With HISS, we obtain for P replacing O in monoclinic HfO2 (on O bonded to 3 Hf at 2.08 Å on average, magnetization 0 μB per cell at charge +1 and 1 μB per cell at charge 0) (remark: it has rearranged away from the named sites; one charge is never the lowest (negative U); this method missed its lab check) an E(0/+1) - E_VBM of 4.33 eV and an E_CBM - E(0/+1) of 2.25 eV.